Computed values

At the PBEsol level, a phosphorus-for-nitrogen substitution (P(N)) in delta′-NNb (#194) (site fraction 1/18) shows a lattice constant a of 2.987 Å, a lattice constant c of 5.551 Å, a mean distance from the doped site to its 6 nearest neighbours of 2.331 Å and a change in volume per atom of 2.876 %.